ordered WS<sub>0.5</sub>Se<sub>1.5</sub> (P3m1), neutral S-on-Se antisite (S<sub>Se</sub>) (site 3 of 3), 24 atoms/cell / HSE06@PBE / calculated largest E<sub>g</sub> near the Fermi energy: 1.304 eV / calculated ε(lowest unoccupied) − ε(highest occupied): 1.304 eV
6H-CdI<sub>2</sub> (P3m1), Se substituting for I (Se<sub>I</sub>) (site 3 of 6), with 16.7% selenium / r2SCAN+D3(BJ) / calculated largest E<sub>g</sub> near the Fermi energy: 1.450 eV / calculated ε(lowest unoccupied) − ε(highest occupied): 0.159 eV [experimental value: undoped CdI2 (phase not stated): band gap 3.1 eV (bulk)]
Mo<sub>3</sub>S<sub>4</sub>Se<sub>2</sub>, neutral S vacancy defect (Vac<sub>S</sub>) (site 2 of 4) in a sheet, 27 atoms/cell / PBEsol / calculated largest E<sub>g</sub> near the Fermi energy: 1.019 eV / calculated ε(lowest unoccupied) − ε(highest occupied): 1.019 eV
SrHfO3 (Cmcm) / revTPSS / calculated largest E<sub>g</sub> near the Fermi energy: 4.069 eV / calculated ε(lowest unoccupied) − ε(highest occupied): 4.069 eV [experimental value: SrHfO3 (cubic perovskite, Pm-3m): band gap 6.1 eV]